We ran r²SCAN+U on Ba2CaPuO6 (space group C2/m) and found that its abs(m_spin) on Pu (SOC) is 0.03 μ_B.
When V4MoMn (space group P4/mmm) is calculated with r²SCAN with spin–orbit coupling, the μ_orb of Mn (spins ∥ c) is 0.010 μ_B and the Mn orbital magnetic moment (spin quantization axis along a) is 0.009 μ_B.
When TmAgSe2 (space group P212121) is calculated with DFT (r2SCAN), the root mean square displacement (RMSD) of Ag along the crystallographic a axis at 298 K is 0.217 angstrom, the u_rms(Ag) along b at 298 K is 0.131 angstrom, the √⟨u_c²⟩ of Ag at 298 K is 0.142 angstrom, the root mean square displacement (RMSD) of Tm along the crystallographic a axis at 298 K is 0.092 angstrom, the u_rms(Tm) along b at 298 K is 0.103 angstrom and the √⟨u_c²⟩ of Tm at 298 K is 0.096 angstrom.
When electron transport in Bi3ScSe6 (space group P21/m) is calculated with r²SCAN with spin–orbit coupling (remark: The undoped crystal's own electrons and holes change the coefficient by 10 μV/K or more up to 10¹⁹ per cm³ at 600 K and up to 10¹⁹ at 900 K, and the second set's often at heavier doping and lower temperature too. Those values hang on the gap, and on giving electrons and holes the same relaxation time. r2SCAN usually makes a gap too narrow. HSE06 gives these bands a gap of 0.56 eV), the thermopower at 600 K for a doping level of 1e+21 cm⁻³ is -15 μV/K.
When Sb replacing Sn in alpha-PbO2-type tin dioxide (space group Pbcn) (in the growth limit that most favours this defect) is calculated with r²SCAN with HSE06 band edges (remark: further charges may be stable), the formation energy for EF in the middle of the band gap is -1.48 eV.
When Pa4OsRh3 (space group Pmm2) is calculated with DFT (r2SCAN), the principal EFG component Vzz at the Os site is -28.4 ×10²¹ V/m², the η of the EFG at Os is 0.60, the abs(CQ) for Os is 591 MHz and the frequency of the uppermost Os NQR line is 313 MHz.
We ran DFT (r2SCAN) on the 193Ir nuclear gamma resonance (NGR) spectrum of K3Ir(CN)6 (space group Pbcn) and found that its quadrupole splitting ΔEQ of Ir is -0.41 mm/s, its principal EFG component Vzz at the Ir site is -2.67 ×10²¹ V/m² and its η of the EFG at Ir is 0.17.
We ran DFT (r2SCAN) on a-AlN/1L WSe2 (remark: a learned potential made the glass; this method failed its lab check) and found that its insulator density is 2.978 g/cm3 and its optical permittivity of the dielectric is 4.407.